Computed values

Compound & Case & Functional & Remark & Result \\
\hline
monoclinic HfO$_{2}$ & S$_{\mathrm{O}}$-Sc$_{\mathrm{Hf}}$, charge 0, spin 1/2, on the O site with 3 Hf at a mean 2.08 Å, about C1 symmetry, nucleus: O with 2 Hf at 2.04 to 2.07 Å and 1 Sc at 2.25 Å, 2.35 Å from the atom with the most spin & r²SCAN on HSE06 geometries & this charge is never the stable one; in a test radical the isotropic part was over 25% off the all-electron value & isotropic ¹⁷O hyperfine constant A$_{iso}$ -67.4 MHz; ¹⁷O anisotropic HFCC A$_{aniso}$ (A∥ = A$_{iso}$ + 2A_aniso) -44.7 MHz \\
corundum (Al$_{2}$O$_{3}$) & Os$_{\mathrm{Al}}$, charge +1, spin 1, about C1 symmetry, nucleus: O with 3 Al at 1.85 to 2.00 Å and 1 Os at 1.99 Å, 1.99 Å from the atom with the most spin & DD-PBE0 on HSE06 geometries & not fully relaxed & isotropic ¹⁷O hyperfine constant A$_{iso}$ -2.32 MHz; ¹⁷O anisotropic HFCC A$_{aniso}$ (A∥ = A$_{iso}$ + 2A_aniso) -4.67 MHz; N↑ − N↓ in the atom's Voronoi cell 0.056 electrons \\